Computed values

At the SevenNet-l3i5 (machine-learned potential) level, hexagonal Zr4SnC2Se in No. 187 shows a single-crystal elastic constant C44 of 63.22 GPa, a Poisson's ratio from the Hill-averaged bulk and shear moduli of 0.305, a vL (polycrystal) of 5.733 km/s, a transverse acoustic velocity vT in polycrystalline form of 3.037 km/s and a Debye temperature from elastic constants of 389.3 K.